{"formula": "clean (0001) facet of Ru", "case": "reaction CoCp(CO)2 → Co(C5H5)(CO)* + CO* (CoCp(CO)2 = dicarbonyl(cyclopentadienyl)cobalt) at a full inhibitor layer of (dimethylamino)trimethylsilane (bound by SiMe3(NMe2) → SiC5H14N* + ½ H2; 1.9 per nm²), supercell area of 1.57 nm²", "xc": "optB88-vdW//r2SCAN+rVV10", "remark": "not checked against measurements; the inhibitors move aside, over an unknown barrier", "reaction energy with the products still adsorbed, referenced to the separated reactants [eV]": -2.31}
{"formula": "elementary step NH3(ads) + F(ads) → NH2(ads) + HF(ads) on the Si-terminated (10-12) surface of TaSi2", "xc": "r2SCAN+rVV10//rev-vdW-DF2", "remark": "not checked against measurements", "ΔE of reaction with adsorbates at infinite separation [eV]": 0.65}
{"formula": "aminated monoclinic HfO2(001) surface with 3.8 NH2 and 3.8 OH groups per nm² (all in bridging sites)", "case": "reaction NH2* + BuSH → SBu* + NH3 (BuSH = butanethiol), supercell area of 1.06 nm²", "xc": "optB88-vdW//r2SCAN+rVV10", "remark": "not checked against measurements; the slab has a lower form", "reaction energy with the products still adsorbed, referenced to the separated reactants [eV]": -0.63, "reaction energy between isolated reactants and isolated products [eV]": -0.13, "overall reaction energy, separated reactants to separated products (annealed surface) [eV]": -0.29, "byproduct desorption energy, E_des [eV]": 0.50}
{"formula": "reaction Ni(CH3CH(CH2)NCHCHNCH(CH3)CH3)(iPr-dad)* → Ni(iPr-dad)* + CH3CH(CH2)NCHCHNCH(CH3)CH3* on Ni-terminated δ-Ni2Si(100) (axes b < a < c)", "case": "iPr-dad: 1,4-diisopropyl-1,4-diazabutadiene", "xc": "r2SCAN+rVV10//rev-vdW-DF2", "remark": "this method puts whole depositions too far uphill", "ΔE of reaction with adsorbates at infinite separation [eV]": -0.80}
{"formula": "amorphous MoO3, OH coverage 4.1 nm⁻² (native MoOx model)", "case": "reaction Ru(chd)(CO)3 → Ru(chd)(CO)2* + CO (Ru(chd)(CO)3 = tricarbonyl(1,3-cyclohexadiene)ruthenium), supercell area of 1.46 nm²", "xc": "optB88-vdW//r2SCAN+rVV10", "remark": "not checked against measurements; one patch of a glass that a learned potential made", "reaction energy between isolated reactants and isolated products [eV]": -0.27}
{"formula": "surface reaction CH3(ads) → CH2(ads) + H(ads) on C49-TiSi2(021) with Si termination (lattice parameters a < c < b)", "xc": "optB88-vdW//rev-vdW-DF2", "remark": "not checked against measurements", "ΔE of reaction with adsorbates at infinite separation [eV]": 0.41}
{"formula": "the reaction Mo(NH2)Cl5* → Mo(NH2)Cl4* + Cl* on Mo/N-terminated β-Mo2N(001)", "xc": "r2SCAN+rVV10//rev-vdW-DF2", "remark": "this method puts whole depositions too far uphill; may include the slab's own magnetism", "ΔE of reaction with adsorbates at infinite separation [eV]": -3.08}
{"formula": "a-Ta2O5 with an OH site density of 4.7 sites/nm²", "case": "reaction O-H* + Ru(C6H6)(chd) → O-Ru(chd)(C6H6·H)* (Ru(C6H6)(chd) = (benzene)(1,3-cyclohexadiene)ruthenium), supercell area of 1.27 nm²", "xc": "r2SCAN+rVV10", "remark": "not checked against measurements; one patch of a glass that a learned potential made; the slab has a lower form", "energy of the adsorbed products relative to the separated reactants, with surface annealing [eV]": -0.58}
{"formula": "Mo(OH)* → Mo* + OH* step on silicon-terminated tetragonal MoSi2(112)", "xc": "rev-vdW-DF2", "remark": "this method puts whole depositions too far uphill", "ΔE of reaction with adsorbates at infinite separation [eV]": 0.18}
{"formula": "clean (110) facet of W", "case": "reaction Mo(cht)(CO)3 → C10H7MoO3* + H* (by C-H scission; Mo(cht)(CO)3 = tricarbonyl(cycloheptatriene)molybdenum) at a full inhibitor layer of acetic acid (bound by AcOH → C2H3O2* + ½ H2; 7.4 per nm²), less one molecule per cell,, supercell area of 1.48 nm²", "xc": "rev-vdW-DF2//r2SCAN+rVV10", "remark": "not checked against measurements; a product has no bond to the surface, and might desorb", "reaction energy with the products still adsorbed, referenced to the separated reactants [eV]": 0.27}
{"formula": "clean (110) facet of Mo", "case": "reaction MoO2Cl2 → MoOCl2* + O* at a full inhibitor layer of methanethiol (bound by MeSH → CH3S* + ½ H2; 7.8 per nm²), less one molecule per cell,, supercell area of 1.54 nm²", "xc": "r2SCAN+rVV10", "remark": "not checked against measurements; the inhibitors move aside, over an unknown barrier", "reaction energy with the products still adsorbed, referenced to the separated reactants [eV]": -2.95}
{"formula": "dissociation of Ni(PF3)4* into Ni(PF3)3* and PF3* on the Ni/Si-terminated NiSi(111) surface precovered with 13.0 Si atoms per nm²", "case": "A = 1.54 nm²", "xc": "RPBE//rev-vdW-DF2", "remark": "this method puts whole depositions too far uphill; the search may have missed a lower arrangement of the layer", "ΔE of reaction with adsorbates at infinite separation [eV]": 0.26}
{"formula": "the reaction CH2CHCCH2* → CH2CCHCH* + H* on Ir(111)", "xc": "optB88-vdW//rev-vdW-DF2", "remark": "not checked against measurements", "ΔE of reaction with adsorbates at infinite separation [eV]": 0.13}
{"formula": "Al0.5Ga0.5N(10-10) surface without adsorbates", "case": "reaction NH3(g) → NH2* + H* (dissociative adsorption; NH2 goes to the Ga atom and H to the N atom) at two bonded surface atoms (bare Ga and bare N), surface supercell of 1.27 nm²", "xc": "RPBE//r2SCAN+rVV10", "remark": "not checked against measurements; one random arrangement of the alloy", "product energy referenced to the separated reactants [eV]": -1.49}
{"formula": "cleavage of iodine from surface-bound SiIOCH3, with SiOCH3 and I both staying adsorbed, on NbSi2(10-12) terminated by silicon", "xc": "rev-vdW-DF2", "remark": "not checked against measurements; the surface itself rearranges", "ΔE of reaction with adsorbates at infinite separation [eV]": -0.85}
{"formula": "a-SiO2 with an OH site density of 4.1 sites/nm²", "case": "reaction OH* + EtSH → SEt* + H2O (EtSH = ethanethiol), supercell area of 1.45 nm²", "xc": "ωB97M-V//r2SCAN+rVV10", "remark": "not checked against measurements; one patch of a glass that a learned potential made; the slab has a lower form", "reaction energy with the products still adsorbed, referenced to the separated reactants [eV]": 0.29, "reaction energy between isolated reactants and isolated products [eV]": 0.46, "byproduct desorption energy, E_des [eV]": 0.17}
{"formula": "HF* → F* + H* on Al/Rh-terminated RhAl(110)", "xc": "RPBE//rev-vdW-DF2", "remark": "not checked against measurements", "ΔE of reaction with adsorbates at infinite separation [eV]": -0.88}
{"formula": "Al2O3 (amorphous)", "case": "reaction Al-O + H2O → Al-OH + H-O of one molecule with one Al-O bond, one bond chosen as representative, 1.79 Å long, coordination 4 O at the attacked Al and 3 Al at the leaving O, angles to the bond at that O 125° and 134°", "xc": "PBE0-D3(BJ) on r2SCAN+rVV10 geometries", "remark": "the same calculation in r2SCAN+rVV10 missed its lab check on reaction energies; a learned potential made the glass; other bonds change too; the search is unsure in glasses with a metal; the attacked bond doesn't fully break", "reaction energy relative to the gas-phase molecule and the pristine glass (negative = exothermic) [eV]": 0.44}
{"formula": "the reaction C2H6* → C2H5* + H* on Al-terminated Al3Ta(110)", "xc": "RPBE//rev-vdW-DF2", "remark": "not checked against measurements", "ΔE of reaction with adsorbates at infinite separation [eV]": 0.74}
{"formula": "GaN(0001), with three Cl for every four top Ga atoms", "case": "etch step *GaCl2 + *N + HF(g) + HF(g) → *GaCl2-F + *N-H + HF(g) (HF splitting its H-F bond over GaCl2 and N, with a second HF as the proton's relay), cell area 1.05 nm²", "xc": "HSE06-D3(BJ)//r2SCAN+rVV10", "remark": "not checked against measurements; other bonds change too; the polar slab has an unscreened field", "ΔE (separated reactants → separated products, best site) [eV]": 0.57}
{"formula": "Cl loss from SiCl2N(C(CH3)(NCH(CH3)2))(CH(CH3)2)* to give SiClN(C(CH3)(NCH(CH3)2))(CH(CH3)2)* + Cl* on CoSi(100) (Co/Si-terminated)", "xc": "rev-vdW-DF2", "remark": "not checked against measurements", "ΔE of reaction with adsorbates at infinite separation [eV]": 0.12}
{"formula": "otherwise clean silicon (001)-(2×1) surface", "case": "reaction CH(CH3)2* → H* + C3H6(g) (β-hydride elimination; the group's β H atom goes to a surface Si atom that is two bonds from its site) at the two atoms of one dimer (Si-CH(CH3)2 and Si-H), surface supercell of 2.36 nm²", "xc": "HSE06-D3(BJ)//r2SCAN+rVV10", "remark": "not checked against measurements; a state with two lone dangling bonds may have a lower, spin-polarized form", "energy of reaction to the separated products [eV]": 1.97, "reaction energy to the adsorbed products, before desorption [eV]": 1.17, "E_des (product) [eV]": 0.80}
{"formula": "*OC(O)C(O)O → *OC(O)CO + *O over Cu(111)", "xc": "RPBE//rev-vdW-DF2", "remark": "not checked against measurements", "ΔE of reaction with adsorbates at infinite separation [eV]": 0.97}
{"formula": "amorphous Si30B8O72 (borosilicate glass, 4 B : 15 Si)", "case": "reaction B-O + NH3 → B-NH2 + H-O of one molecule with one B-O bond, scission of one 1.37 Å bond chosen for its low-energy product, with 3 O around the attacked boron and 2 B subtending 130° at the leaving oxygen", "xc": "rev-vdW-DF2 on r2SCAN+rVV10 geometries", "remark": "the same calculation in r2SCAN+rVV10 missed its lab check on reaction energies; the glass is a bond-switching model", "reaction energy relative to the gas-phase molecule and the pristine glass (negative = exothermic) [eV]": -0.65}
{"formula": "reaction Rh(acac)(cod)* + O* → Rh(CH3C(O)CHC(CH2)O)(cod)* + OH* on Rh(111)", "case": "acac: acetylacetonate, cod: 1,5-cyclooctadiene", "xc": "optB88-vdW//rev-vdW-DF2", "remark": "this method puts whole depositions too far uphill", "ΔE of reaction with adsorbates at infinite separation [eV]": 0.03}
{"formula": "otherwise clean germanium (001)-(2×1) surface", "case": "reaction SiH2* → SiH* + H* (decomposition of an adsorbed fragment; the group's H moves to a surface Ge atom that is bonded to its site) bridging neighbouring atoms of two dimers in one row (Ge and Sn), surface supercell of 2.56 nm²", "xc": "HSE06-D3(BJ)//r2SCAN+rVV10", "remark": "not checked against measurements; other bonds change too; the initial surface has a lower form; the surface rearranged as it relaxed", "E_rxn [eV]": 0.54}
{"formula": "the reaction AlH2(N(CH3)3)* → AlH(N(CH3)3)* + H* on Al-terminated θ-CuAl2(001)", "xc": "rev-vdW-DF2", "remark": "this method puts whole depositions too far uphill", "ΔE of reaction with adsorbates at infinite separation [eV]": 0.28}
{"formula": "hydroxylated m-ZrO2(-111) slab carrying 4.5 bridging OH per nm²", "case": "reaction RuCpEt(CO)2 → Ru(C5H5)Et(CO)* + CO (RuCpEt(CO)2 = dicarbonyl(cyclopentadienyl)(ethyl)ruthenium), supercell area of 1.33 nm²", "xc": "r2SCAN+rVV10", "remark": "not checked against measurements", "reaction energy with the products still adsorbed, referenced to the separated reactants [eV]": -0.13, "reaction energy between isolated reactants and isolated products [eV]": 0.39, "byproduct desorption energy, E_des [eV]": 0.52}
{"formula": "Ge(100)-(2×1):H with one H per dimer atom", "case": "reaction Ge2H6 → GeH3* + GeH3*, supercell area of 1.28 nm²", "xc": "HSE06-D3(BJ)//r2SCAN+rVV10", "remark": "not checked against measurements", "reaction energy with the products still adsorbed, referenced to the separated reactants [eV]": -0.48}
{"formula": "the reaction cyclo[CH(SiCl2)CHCHCHCH]* → cyclo[CH(SiCl)CHCHCHCH]* + Cl* on Sc/Si-terminated ScSi(010) (axes c < a < b)", "xc": "r2SCAN+rVV10//rev-vdW-DF2", "remark": "not checked against measurements; the program warned about an electronic state", "ΔE of reaction with adsorbates at infinite separation [eV]": 0.19}
{"formula": "amorphous InGaZnO4 with 6.9 OH per nm²", "case": "reaction O-H* + O-SiH2(NEt2)* → (O)2SiH2* + HNEt2 (later ligand exchange; following O-H* + SiH2(NEt2)2 → O-SiH2(NEt2)* + HNEt2; the grafted Si is bonded to one O of the surface), 1.16 nm² cell", "xc": "rev-vdW-DF2//r2SCAN+rVV10", "remark": "not checked against measurements; may be largely strain; one patch of a glass that a learned potential made", "energy of reaction to the separated products [eV]": 1.49, "reaction energy to the adsorbed products, before desorption [eV]": 0.68, "E_des (product) [eV]": 0.81}
{"formula": "clean TiN(100) surface", "case": "reaction Ru(dmbd)(CO)3 → Ru(dmbd)(CO)2* + CO* (Ru(dmbd)(CO)3 = tricarbonyl(2,3-dimethylbutadiene)ruthenium) at a full inhibitor layer of trimethoxy(propyl)silane (bound by Si(nPr)(OMe)3 → SiC5H13O2* + CH3O*; 1.7 per nm²), supercell area of 1.78 nm²", "xc": "r2SCAN+rVV10", "remark": "not checked against measurements", "reaction energy with the products still adsorbed, referenced to the separated reactants [eV]": 0.14}